With r2SCAN+D4, averaged at 300 K, we obtain for WMoO6 [P4mm] a mean hole effective mass m_h* of 1.66 m_0.
Calculations on Ac2O2Te [P-3m1] with r2SCAN+rVV10, averaged at 300 K yield a mean hole effective mass m_h* of 0.85 m_0.
With r2SCAN+rVV10, averaged at 300 K, we obtain for PtSnS [Pca2_1] a mean hole effective mass m_h* of 0.51 m_0.
Calculations on Ba2Sn(BO3)2 [C2/m] with r2SCAN, averaged at 300 K yield a mean hole effective mass m_h* of 1.31 m_0.
With a calculation of effective masses (r2SCAN on HSE06's structure, without spin-orbit coupling), we obtain for CdGaPS [Pmn2_1] a mean hole effective mass m_h* of 0.40 m_0, an electron density-of-states effective mass of 0.14 m_0, a lightest principal electron mass of 0.13 m_0, a m*_e along the heaviest axis of 0.16 m_0, a splitting between the lowest and next conduction bands at the conduction band minimum of 0.70 eV and a hole DOS mass of 0.83 m_0.
Calculations on Cs2BaSnTe4 [I-42m] with r2SCAN+rVV10, averaged at 300 K yield a mean hole effective mass m_h* of 1.72 m_0.